First-principles data

1. Li4Sr2PbSn (space group Pmm2): r²SCAN Sr 4d contribution to N(E_F) in states per eV per Sr atom 0.11, Pb 6s contribution to N(E_F) in states per eV per Pb atom 0.004, Pb 6p contribution to N(E_F) in states per eV per Pb atom 0.17, Sn 5s contribution to N(E_F) in states per eV per Sn atom 0.004, Sn 5p contribution to N(E_F) in states per eV per Sn atom 0.14
2. Ni8Rh6Pt (space group P-1): r²SCAN volume magnetization μ_0M 0.81 T, spin polarization of the density of states at the Fermi level -51 %
3. RhZr3S6 (space group R-3): r²SCAN shear elastic modulus 47.3 GPa, Young's modulus of elasticity 117 GPa, Poisson ratio (ν) 0.24, volumetric mass density 4.76 g/cm3, B 73.5 GPa, universal elastic anisotropy index 0.13
4. tetragonal TiIr₄Al₃ intermetallic (space group I4/mmm, #139): r²SCAN shear elastic modulus 121 GPa, Young's modulus of elasticity 312 GPa, Poisson ratio (ν) 0.29, volumetric mass density 13.4 g/cm3, B 249 GPa, universal elastic anisotropy index 0.45
5. monoclinic MnSbO₄ (space group Cm, #8): r2SCAN+U average net Bader charge per Mn atom 1.85 e, average net Bader charge per Sb atom 3.11 e, average net Bader charge per O atom -1.24 e
6. monoclinic K₂CaHfSe₄ (potassium calcium hafnium selenide) (space group P2/m, #10): r2SCAN+rVV10 average electron effective mass 0.57 m₀
7. monoclinic CaYAgSe₃ (calcium yttrium silver selenide) (space group C2/m, #12): r²SCAN V_zz at the Ag nucleus -5.02 ×10²¹ V/m², η_Q(Ag) 0.33, V_zz at the Ca nucleus 0.99 ×10²¹ V/m², η_Q(Ca) 0.94, absolute value of eQV_zz/h at the calcium nucleus 0.977 MHz, max. NQR freq. (Ca) 0.190 MHz
8. monoclinic CdInI₃ (cadmium indium iodide) (space group C2/m, #12): r2SCAN+rVV10 average atomic basin volume of cadmium from Bader analysis 22.3 Å^3, average atomic basin volume of indium from Bader analysis 33.5 Å^3, average atomic basin volume of iodine from Bader analysis 47.2 Å^3
9. orthorhombic CsRbPb₂Bi₂ intermetallic (space group Imm2, #44): r2SCAN+rVV10 Cs 5p electron count per atom (filled states) 6.0, occupied Cs 5p band centre relative to the VBM -9.65 eV, Rb 4p electron count per atom (filled states) 6.0, occupied Rb 4p band centre relative to the VBM -12.46 eV, Pb 6s electron count per atom (filled states) 1.8, occupied Pb 6s band centre relative to the VBM -7.89 eV
10. monoclinic Cu₅Zn intermetallic (space group C2/m, #12): r²SCAN volume-normalized absorption cross section of a small nanosphere in water (400–700 nm) 29 μm²/μm³, volume-normalized absorption cross section of a small nanosphere in water (700–1350 nm) 0.70 μm²/μm³
11. monoclinic Li₂MnZrS₄ (lithium manganese zirconium sulfide) (space group P2/m, #10): r²SCAN valence-band separation E_v1 − E_v2 within the VBM spin channel 0.53 eV
12. SrPaO2N (space group I4/mcm): r2SCAN shifted to the HSE06 gap+SOC refractive index in the long-wavelength limit 2.15, optical permittivity ε_opt 4.61, 589 nm refractive index 2.20, optical anisotropy Δn in the long-wavelength limit 0.296, double refraction for 589 nm light 0.328, V_d 29
13. monoclinic Pt₂SbS₆ (space group C2/m, #12): r2SCAN+rVV10 theoretical electronic band gap E_g with SOC included 0.00 eV
14. cubic Gd₃AlO (gadolinium aluminum oxide) (space group Pm3̄m, #221): r²SCAN interband contribution to ε_2 at 0.5 eV 36, interband contribution to ε_2 at 0.75 eV 36, interband contribution to ε_2 at 1 eV 26, interband contribution to ε_2 at 1.25 eV 26, interband contribution to ε_2 at 1.5 eV 28, interband contribution to ε_2 at 2 eV 20
15. Ca5MnS6 (space group C2/m): r²SCAN electron DOS mass m_de 1.3 m₀, effective density of states in the conduction band at 300 K 3.7e+19 cm^-3, spacing of the two lowest conduction bands in the spin channel of the CBM 0.43 eV, hole effective mass 7.6 m₀, m_h* (DOS) 5.9 m₀, effective density of states in the valence band at 300 K 3.6e+20 cm^-3
16. cubic Tb₁₀Mn₁₃C₁₈ (terbium manganese carbide) (space group I4̄3m, #217): r²SCAN ΔH_f -0.36 eV per atom